Computed values

Formula & Symmetry & Theory & V/N [Å³/atom] \\
\hline
La$_{2}$PtAg & No. 11 & DFT-r2SCAN & 26.9 \\
LaAg2Al5 & Immm & DFT-r2SCAN & 19.5 \\
Ti$_{3}$MnIr$_{2}$ & No. 123 & DFT-r2SCAN & 14.2 \\
LiVMoO$_{4}$Cl & No. 11 & r2SCAN+U & 15.2 \\
Ba$_{2}$ZnAl$_{2}$ & No. 71 & DFT-r2SCAN & 32.4 \\
ScPdCuZn & No. 216 & DFT-r2SCAN & 15.2 \\
Sc$_{2}$Zr$_{4}$N$_{3}$S$_{3}$ & No. 15 & DFT-r2SCAN & 14.7 \\
BaRhIr$_{2}$Ga$_{4}$ & No. 166 & DFT-r2SCAN & 18.7 \\